First-principles data

Task: estimate the GGA-PBEsol result for a Ca-on-Nb substitution (CaNb) in D022 niobium trialuminide (sublattice concentration 1/9).
Answer: density of states within about 0.4 eV of the Fermi level 0.224 states/eV per atom